DFT results

compound  space group  case  method  surface energy [J/m²]
Nd5GeSe4(110) slab  I4/m  -  r²SCAN  0.77
Tl-In compound Tl2In  Cmmm  (001)-oriented surface  r²SCAN  0.34
Zr6C2N(210) slab  P4_2/mnm  -  r²SCAN  1.94
Pt5ZnP (platinum zinc phosphide)  P4/mmm  (111)-oriented surface  r²SCAN  1.67
Sc-Pt-In compound Sc3Pt2In3  P-62m  (30-31)-oriented surface  r²SCAN  1.38
Pd-Ag-Bi compound Pd2AgBi  Fm-3m  (331)-oriented surface  r²SCAN  0.94
hexagonal Ni2Si(11-24) slab  -  nonmagnetic calculation  PBEsol  2.13
LuSi2 (lutetium silicide)  Cmcm  (021)-oriented surface  r²SCAN  1.07